- the gas-phase dissociative electron attachment e⁻ + InCl3(NHMe2) → InCl2(NHMe2) + Cl⁻: PBE0-D3(BJ)//ωB97X-D3(BJ) (remark: not checked against measurements) thermochemical threshold energy at 0 K 0.47 eV
- gas-phase dissociative electron attachment e⁻ + SnH3(OSiMe3) → SnH3 + OSiMe3⁻: PBE0-D3(BJ)//ωB97X-D3(BJ) (remark: not checked against measurements) thermochemical threshold energy at 0 K 1.14 eV
- gas-phase dissociative ionization e⁻ + ZrCpF2 → ZrCpF + F⁺ + 2 e⁻: ωB97M-V//ωB97X-D3(BJ) (remark: not checked against measurements) thermochemical threshold energy at 0 K 24.18 eV
- gas-phase dissociative ionization e⁻ + SiH3(OtBu) → SiH3 + OtBu⁺ (rearranged) + 2 e⁻: r2SCAN-D4//ωB97X-D3(BJ) (remark: not checked against measurements) thermochemical threshold energy at 0 K 10.33 eV
- gas-phase ion-pair formation e⁻ + NbMe5 → NbMe4⁺ + CH3⁻ + e⁻: r2SCAN-D4//ωB97X-D3(BJ) (remark: not checked against measurements) thermochemical threshold energy at 0 K 7.96 eV
- the gas-phase dissociative electron attachment e⁻ + CF3OCF=CF2 → CF3OCFCF + F⁻, parent molecule: perfluoro(methyl vinyl ether): ωB97M-V//ωB97X-D3(BJ) (remark: not checked against measurements) thermochemical threshold energy at 0 K 2.20 eV
- gas-phase dissociative ionization e⁻ + BH2Et → BHEt⁺ + H + 2 e⁻: B2GP-PLYP-D3(BJ)//ωB97X-D3(BJ) (remark: not checked against measurements) thermochemical threshold energy at 0 K 11.16 eV
- gas-phase dissociative ionization e⁻ + Ru(EtCp)Et(CO)2 → Ru(EtCp)Et(CO)⁺ + CO + 2 e⁻: ωB97M-V//ωB97X-D3(BJ) (remark: not checked against measurements) thermochemical threshold energy at 0 K 8.27 eV